Simulation summary

HSE06 gives Zn₃MgSe₂Te₂ [P3m1, #156] a lowest optical phonon frequency at Γ (imaginary shown as negative) of 32.12 1/cm.
BEEF-vdW predicts that Hg₂Br₃I [Cm, #8] (external pressure of 1 GPa) has a computed Eg (direct) of 1.732 eV.
HSE06 gives ScRu3C [Pm-3m] (remark: without LO-TO splitting) an ω_max(Γ) of 538 1/cm.
PET-MAD-S 1.6 (machine-learned potential) gives V₃TiC₄ [Pmm2, #25] a Debye temperature derived from elastic moduli of 628.2 K.
BLYP+D3(BJ) gives BN [F-43m] (+1% biaxial strain in the (111) plane) a ΔE vs. the undeformed cell of 3.902 meV/atom and a mean biaxial stress (tension positive) of 10.10 GPa.
HSE06 gives ScLaS₂ [R3m, #160] (lattice fixed to that of LaYS₂) (remark: doubtful) a mean carrier speed at the Fermi energy of 3.295 10⁵ m/s.
r²SCAN+SOC predicts that InLa₂SrN [P4/mmm, #123] has a density of states N(E) averaged over approximately EF ± 0.2 eV of 0.482 states/eV per atom.
HSE06 predicts that LaPdMnGe2 [I-4m2] has a lowest optical phonon frequency at Γ (imaginary shown as negative) of 81.79 1/cm.
r2SCAN predicts that Ag3As11 [Cm] has an E_f of 0.01 eV/atom.
HSE06 gives famatinite (Cu₃SbS₄) (+1% [100] uniaxial strain) a ΔE vs. the undeformed cell of 0.313 meV/atom and a σ (uniaxial, tension positive) of 0.509 GPa.
LDA (VWN) gives TlLiNa₂I₄ [Cmmm, #65] a computed E_gap of 2.67 eV.
vdW-DF2 predicts that CrF₄ (chromium tetrafluoride) [P2₁/c, #14] has a largest local spin magnetic moment μ_spin of 1.896 μB.